Simulation summary

crystal & space group & system & functional & remark & result & experiment \\
\hline
B20 RhSn & - & -0.5% [110] uniaxial strain & PBEsol & doubtful & near-Fermi-level density of states (DOS, window half-width ≈ 0.2 eV) 0.246 states/eV per atom & - \\
Hf$_8$O$_{13}$ & R-3, no. 148 & - & PBE & doubtful & hole effective mass (harmonic mean over directions) 0.709 mₑ & - \\
stannous fluoride (SnF$_2$) & P4$_1$2$_1$2, no. 92 & +0.8% [100] uniaxial strain & LDA & - & theoretical bandgap energy 3.17 eV & - \\
GeBi$_3$SbTe$_7$ & P3m1, no. 156 & biaxially strained by -0.75% in the (0001) plane & LDA & - & theoretical bandgap energy 0.34 eV & - \\
Zr$_2$Nb$_3$N$_5$ & P-6m2, no. 187 & - & PET-OMat-S (machine-learned potential) & - & bulk modulus B$_0$ 270 GPa & - \\
Pt$_5$IrGe$_2$Si & Pm, no. 6 & - & r²SCAN & - & theoretical bandgap energy 0.00 eV & - \\
Cd$_3$NiO$_4$ & I4mm, no. 107 & in the Cd$_3$PbO$_4$ lattice & rVV10 & - & mean distance to the closest neighbouring atom 2.096 Å; average distance from the Ni site to its 4 nearest neighbors 1.944 Å & - \\
VSeTe & - & sheet, +1% biaxial strain in its plane & PBE & - & mean distance to the closest neighbouring atom 2.582 Å; separation of the outermost nuclei along the surface normal 3.506 Å; distance from vanadium to the closest atom in its first coordination shell 2.510 Å; distance from V to its farthest first-shell neighbor 2.729 Å & - \\
InF & Fm-3m & - & HSE06 & - & theoretical bandgap energy 1.46 eV & - \\
cadmium aluminate (CdAl$_2$O$_4$) & Imma, no. 74 & - & SevenNet-l3i5 (machine-learned potential) & - & formation energy -2.25 eV atom⁻¹ & CdAl2O4 (phase not stated): formation enthalpy = -1919 kJ/mol (298 K) \\
A15 vanadium-gallium & - & - & PBEsol & - & magnetization M 0.00 Bohr magnetons per atom & - \\
CoPtSi$_2$ & Pmc2$_1$, no. 26 & strained +3.38% in shear between [100] and [010] & PBEsol & - & near-Fermi-level density of states (DOS, window half-width ≈ 0.2 eV) 0.232 states/eV per atom; total energy per atom referenced to zero strain 5.900 meV atom⁻¹; shear stress 4.252 GPa & - \\
Hg$_5$S$_3$Se$_2$ & I-4m2, no. 119 & - & Stillinger-Weber (force field) & - & bulk modulus B$_0$ 61 GPa & - \\
TiGeO$_4$ & P2$_1$/c, no. 14 & -1.5% [100] uniaxial strain & PBEsol & - & average volume per atom 9.9 Å^3/atom & - \\
TaSbO$_5$ & C2/m, no. 12 & - & PBE+U & - & average volume per atom 14.4 Å^3/atom & - \\
B$_2$NP & P-6m2, no. 187 & - & PBE+D3(BJ) & - & bulk modulus B$_0$ 90 GPa & - \\
In3SbSe6 & - & sheet, on the lattice of Bi3SbSe6 & PBE & - & theoretical bandgap energy 0.68 eV & - \\
In$_3$AlN$_2$P$_2$ & Cmm2, no. 35 & - & PBEsol & - & average volume per atom 18.8 Å^3/atom & - \\
Fe$_3$Ni$_5$Zn$_2$ & P4/mmm, no. 123 & - & PBE & - & magnetization M 1.02 Bohr magnetons per atom & - \\
Ga$_3$NPAs & P3m1, no. 156 & - & PBEsol & without LO-TO splitting & top zone-centre optical mode 565 1/cm & - \\
W$_6$GaAl & Pm-3, no. 200 & +2.4% [110] uniaxial strain & PET-MAD-S 1.6 (machine-learned potential) & - & average volume per atom 15.5 Å^3/atom & - \\
tantalum phosphide (TaP) & P6$_3$mc, no. 186 & - & PBEsol & - & formation energy -0.09 eV atom⁻¹ & - \\
SnGe5 & Imm2 & +0.8% biaxial strain in the (100) plane & rev-vdW-DF2 & - & theoretical bandgap energy 0.00 eV & - \\
LiCuAg$_6$O$_4$ & C2, no. 5 & biaxially strained by +2% in the (010) plane & PBE & - & total energy per atom referenced to zero strain 2.635 meV atom⁻¹; mean biaxial stress (tension positive) 1.482 GPa & - \\